First-principles data

## AgSnGe [F-43m, #216]
HSE results
calculated band gap: 0.0 eV